Calculated properties

* Ru diffusion along the Σ11 symmetric tilt grain boundary of fcc Cu with boundary plane (113) and tilt axis [1-10]: RPBE (remark: the same calculation in r2SCAN missed its lab check) substitutional Ru energy relative to the most stable Ru site there 0.00 eV, energy of the Ru_Cu–v_Cu pair above the most favourable Ru configuration there 0.81 eV
* Ru migration along the Ti-terminated Cu(111)/TiN(111) coincidence interface, commensurate 4:3 interface supercell, rotated 30°, TiN strained -2.4%/-2.4%: PBEsol (remark: the same calculation in r2SCAN missed its lab check; an idealized interface) substitutional Ru energy relative to the most stable Ru site there 0.00 eV, energy of the Ru_Cu–v_Cu pair above the most favourable Ru configuration there 1.04 eV